Simulation summary

compound  symmetry  system  method  remark  result
silicon (100) surface in the 2×1 reconstruction with one fluorine atom at each end of every dimer  -  etch step (*Si)2(*SiF)SnF + HF(g) → (*Si)2SnF2 + *SiHF (HF breaking the Sn-Si dimer bond; Sn in place of the reacting Si atom), 1.18 nm² cell  transition-state theory on HSE06-D3(BJ)//r²SCAN+rVV10 with a ωB97M-V cluster correction  r2SCAN+rVV10 missed its lab check on barriers  log10 of the rate constant in s⁻¹ for reaction from the adsorbed state at 25 °C -12.2; log10 of the rate constant in s⁻¹ for reaction from the adsorbed state at 250 °C -1.4; log10 of the rate constant in s⁻¹ for reaction from the adsorbed state at 600 °C 4.4
PH3 adsorbed on fluorinated α-Al2O3(0001), with 5.1 terminal F and 5.1 bridging F per nm²  -  coverage 0.73 per nm², intact  r²SCAN+rVV10  -  deformation energy of the substrate 0.80 eV; molecular deformation energy on adsorption 0.12 eV; interaction energy of the strained adsorbate and surface in the distortion/interaction analysis -1.67 eV; change in nonlocal dispersion energy on adsorption -0.19 eV; change in zero-point vibrational energy on adsorption 0.10 eV; top harmonic vibrational wavenumber of the adsorbate 2514 cm^-1
α-cristobalite SiO2(101) with 4.9 F per nm², then modified (added HF: 3.7 per nm²)  -  recoil ejection of SiF2(OH) from the surface, kick along the outward normal to the group SiF2(OH) as a whole, which has 1 Si-O bond to the surface and whose Si lies 1.03 Å below the highest atom, 1.63 nm² cell at 0 K, one trajectory after a recoil of 13.49 eV  r²SCAN molecular dynamics  -  local moment μ(SiF$_2$(OH)) (within atomic spheres, t = 10.3 fs) 0.00 Bohr magnetons; local moment μ(SiF$_2$(OH)) (within atomic spheres, t = 20.8 fs) 0.00 Bohr magnetons; local moment μ(SiF$_2$(OH)) (within atomic spheres, t = 32.06 fs) 0.00 Bohr magnetons; local moment μ(SiF$_2$(OH)) (within atomic spheres, t = 46.43 fs) 0.00 Bohr magnetons; local moment μ(SiF$_2$(OH)) (within atomic spheres, t = 65.93 fs) 0.00 Bohr magnetons; local moment μ(SiF$_2$(OH)) (within atomic spheres, t = 91.43 fs) 0.00 Bohr magnetons
gaseous GaCl2(NHtBu)  -  name: (tert-butylamido)dichlorogallium  G0W0@ωB97X-D3(BJ)//ωB97X-D3(BJ)  not checked against measurements  electron binding energy of occupied level 20, numbered downward from the highest with degenerate levels taken together 25.0 eV; electron binding energy of occupied level 21, numbered downward from the highest with degenerate levels taken together 27.2 eV; electron binding energy of occupied level 22, numbered downward from the highest with degenerate levels taken together 27.4 eV; electron binding energy of occupied level 23, numbered downward from the highest with degenerate levels taken together 27.4 eV; electron binding energy of occupied level 24, numbered downward from the highest with degenerate levels taken together 28.0 eV
N1 Nb1  P$\bar{6}$m2, hexagonal  La$_\text{Nb}$, rich limits set by the pure elements or spontaneous vacancies, ignoring other compounds  RPBE on r²SCAN geometries  not checked against measurements  heat of solution of bulk lanthanum at the Nb-rich limit 3.72 eV; heat of solution of bulk lanthanum at the N-rich limit 1.81 eV
α-GaN  -  Cd$_\text{Ga}$-Be$_\text{i}$ complex, charge +1, C1 but nearly Cs symmetry  PBEsol at r²SCAN's lattice  -  d$_{min}$(Be–N) at the defect 1.617 Å
bare Ni(111)  -  ordered monolayer of the sulfonic acid C8H18O3S (R-SO3H → RSO3* + ½ H2, R = octyl), 3.21 molecules per nm², 1 per cell  optB88-vdW on rev-vdW-DF2 geometries  not checked against measurements  ΔE$_{rxn}$ per molecule (vs uncoated surface + gas, negative if favourable) -2.05 eV
hydroxylated ($\bar{1}$11) surface of monoclinic HfO$_2$ with 2.3 terminal OH/nm² and 2.3 bridging OH/nm²  -  band of the Hf-O stretch of OH bonded to two Hf (the lower in wavenumber of 2 such; one mode per cell) at the reacting site after the step O-HfCl3* + H2O → O-HfCl2(OH)* + HCl (earlier: HfCl4 binds at O-H and loses Cl as HCl), 1.3 nm² cell  r²SCAN+rVV10  not checked against measurements; the product may have lower forms; less sure, as it couples to atoms that were held  integrated IR absorption intensity per cell, polarised along the surface normal 15 km/mol
a-In-Ga-O (cation ratio In:Ga = 1:2)  -  O atom (neighbours Ga at 1.78 Å (which has 4 O), Ga at 1.84 Å (4 O), In at 2.25 Å (6 O); 3.31 Å from the defect) at an O vacancy holding one H (charge -1; as H on metal; the missing O was bonded to 3 Ga; nearest metals Ga at 2.0 Å, Ga at 2.0 Å, Ga at 2.6 Å, In at 3.2 Å and Ga at 3.3 Å)  r2SCAN  such values missed their lab check; a learned potential made the glass; metals trap two of the electrons, and in HSE06 such forms are almost never as stable as charge +1  electric quadrupole coupling constant C_Q of the O-17 nucleus -4.04 MHz; quadrupole asymmetry parameter η 0.82
hexagonal BN  -  Si$_\text{B}$, net spin 0 μB at charge +1 and 1 μB at charge 0  HISS  -  mass-weighted atomic displacement between the relaxed +1 and 0 charge states 5.81 amu^½ Å; largest atom displacement on changing charge state, +1/0 0.83 Å
Ir at the Cu(111)/β-Si$_3$N$_4$(0001) coincidence interface  -  one solute atom per 0.50 nm², matched at 9:1 surface cells, rotated by 0°, Si3N4 strained by -0.3% and -0.3%  r2SCAN  not checked against measurements; an idealized interface, with no sites tried inside the Si3N4; the conductor would break within itself first; the fracture surfaces are metastable  ΔE$_{seg}$^s, bulk Cu substitutional site → Cu fracture surface (negative if segregation is favored) 0.06 eV
Sc/V co-substituted HfO$_2$ (monoclinic, P21/c) with cation fractions of 9.38% and 9.38%, respectively  -  stress-free, one quasi-random Hf26Sc3V3O64 cell  r²SCAN+rVV10  not checked against measurements  isotropic aggregate bulk modulus, (K$_V$ + K$_R$)/2 186 GPa; VRH shear modulus 87 GPa
Ru2Al3  I4/mmm  Bi migration by the vacancy mechanism, on Al's site, paired with a vacancy of Al  optB86b-vdW on r²SCAN geometries  the same calculation in r2SCAN missed its lab check; an upper bound  diffusion activation energy at constant vacancy concentration 0.91 eV
the reaction Ti(N(CH3)2)3(Cp)* → Ti(N(CH3)2)2(Cp)* + N(CH3)2* on Si/Ti-terminated C54-TiSi2(131) (axes a < b < c)  -  -  optB88-vdW//rev-vdW-DF2  the same calculation in rev-vdW-DF2 missed its lab check  TS energy vs. gas-phase reactant -1.19 eV
bare Rh(111) surface  -  ordered monolayer of the phosphonic acid C12H11O3P (R-PO(OH)2 → RPO3H* + ½ H2, R = biphenyl-4-yl), 4.02 molecules per nm², 2 per cell  optB88-vdW on rev-vdW-DF2 geometries  not checked against measurements  ΔE$_{rxn}$ per molecule (vs uncoated surface + gas, negative if favourable) -2.67 eV
hydrogen interstitial (H_i) in the vicinity of the Al$_2$O$_3$–4H-SiC(0001) interface  -  2.5 Å into the 4H-SiC from interface 2, the C face, (000-1), of 4H-SiC against Al2O3, bonded to 1 C + 1 Si at charge +1, bonded to 1 C at charge -1, Fermi level at the VBM of 4H-SiC, against H2 molecules  r2SCAN  one site in one model; not checked against measurements  formation energy, charge state +1 0.66 eV; formation energy, charge state 0 2.18 eV; formation energy, charge state -1 3.70 eV